First-principles data

We ran HSE06 on a B–Mn defect pair (B_Ga–Mn_Ga) in GaN (gallium(III) nitride) (charge 0, spin 2, about C1 symmetry, nucleus: N with 3 Ga at 1.92 to 1.94 Å and 1 Mn at 2.00 Å, 2.0 Å from the atom with the most spin) and found that its l = 1 component of the spin population in the atom's PAW sphere is 0.008 electrons.

We ran HSE06 on a B–Ti defect pair (B_Mg–Ti_Mg) in MgO (magnesia) (charge 0, spin 3/2, about C1 symmetry, nucleus: O with 4 Mg at 1.97 to 2.08 Å and 1 Ti at 2.08 Å, 2.08 Å from the atom with the most spin) (remark: a state with opposed spins is lower; the ground state is unsure) and found that its l = 1 component of the spin population in the atom's PAW sphere is 0.024 electrons.

We ran HSE06 on a Hf–O defect pair (Hf_Ga–Oᵢ) in β-gallia (charge 0, spin 1/2, on the Ga site with 6 O at a mean 2.00 Å, about C1 symmetry, nucleus: O with 3 Ga at 1.84 to 1.94 Å, 2.2 Å from the atom with the most spin) (remark: this charge is never the stable one) and found that its l = 1 component of the spin population in the atom's PAW sphere is 0.111 electrons.

We ran HSE06 on a Li–Sc defect pair (Li_Al–Sc_Al) in AlN (aluminum nitride) (charge +1, spin 3/2, about Cs symmetry, nucleus: N with 2 Al at 1.86 Å, 1 Li at 1.99 Å and 1 Sc at 2.03 Å, 3.28 Å from the atom with the most spin) and found that its l = 1 component of the spin population in the atom's PAW sphere is 0.186 electrons.

When Mg on Hf's site next to interstitial H in HfO2 (Pca21) (charge 0, spin 1/2, about C1 symmetry, nucleus: O with 2 Hf at 2.00 to 2.09 Å and 1 Mg at 2.13 Å, 2.64 Å from the atom with the most spin) is calculated with HSE06 (remark: this charge is never the stable one; the electron may be partly the host's own), the l = 1 component of the spin population in the atom's PAW sphere is 0.040 electrons.

When a Ge–N defect pair (Ge_Y–N_O) in C-type yttrium(III) oxide (charge +1, spin 1/2, on the Y site with 6 O at a mean 2.28 Å, about C1 symmetry, nucleus: O with 3 Y at 2.18 to 2.22 Å, 2.75 Å from the atom with the most spin) is calculated with HSE06, the l = 1 component of the spin population in the atom's PAW sphere is 0.064 electrons.

We ran HSE06 on Ga on Si's site next to interstitial Li in α-quartz SiO2 (P3221) (charge -1, spin 1/2, about C1 symmetry, nucleus: O with 1 Si at 1.58 Å, 1 Li at 1.80 Å and 1 Ga at 2.11 Å, 2.11 Å from the atom with the most spin) (remark: this charge is never the stable one) and found that its l = 1 component of the spin population in the atom's PAW sphere is 0.095 electrons.

We ran HSE06 on a C–vacancy defect pair (C_B–V_B) in zinc-blende boron nitride (charge 0, spin 1, about Cs symmetry, nucleus: N with 3 B at 1.51 to 1.52 Å, with the most spin) and found that its l = 1 component of the spin population in the atom's PAW sphere is 0.391 electrons.

We ran HSE06 on a C–Ga defect pair (C_Al–Ga_Al) in α-aluminium oxide (charge +2, spin 1/2, about C1 symmetry, nucleus: O with 4 Al at 1.88 to 2.04 Å, 2.43 Å from the atom with the most spin) and found that its l = 1 component of the spin population in the atom's PAW sphere is 0.146 electrons.

We ran HSE06 on a La–H defect pair (La_Zr–Hᵢ) in HfZrO₄ (HZO) (No. 7) (polar orthorhombic phase, Hf and Zr in alternate (001) planes, charge -1, spin 1/2, about C1 symmetry, nucleus: O with 2 Zr at 2.02 to 2.24 Å, 1 Hf at 2.09 Å and 1 H at 2.12 Å, 2.24 Å from the atom with the most spin) (remark: this charge is never the stable one) and found that its l = 1 component of the spin population in the atom's PAW sphere is 0.007 electrons.

We ran HSE06 on Mn on Sn's site in rutile SnO2 (P42/mnm) (charge -1, spin 2, about C2h symmetry, nucleus: O with 2 Sn at 2.00 to 2.01 Å and 1 Mn at 2.12 Å, 2.12 Å from the atom with the most spin, mean of 2 alike) and found that its l = 1 component of the spin population in the atom's PAW sphere is 0.031 electrons.

When a Rh substitutional on Zr in monoclinic zirconium oxide (charge +2, spin 3/2, about C1 symmetry, nucleus: O with 1 Rh at 2.13 Å and 3 Zr at 2.20 to 2.50 Å, 2.13 Å from the atom with the most spin) is calculated with HSE06 (remark: a lower, rearranged state exists), the l = 1 component of the spin population in the atom's PAW sphere is 0.047 electrons.

When a Pd substitutional on Zn in ZnO (zinc(II) oxide) (charge +1, spin 3/2, about C3v symmetry, nucleus: O with 3 Zn at 2.01 Å and 1 Pd at 2.06 Å, 2.06 Å from the atom with the most spin) is calculated with HSE06, the l = 1 component of the spin population in the atom's PAW sphere is 0.239 electrons.

We ran HSE06 on an Al–Ti defect pair (Al_Si–Ti_Hf) in hafnon (hafnium orthosilicate) (charge +1, spin 1, about C1 symmetry, nucleus: O with 1 Al at 1.80 Å and 2 Hf at 2.20 to 2.36 Å, with the most spin) and found that its l = 1 component of the spin population in the atom's PAW sphere is 0.669 electrons.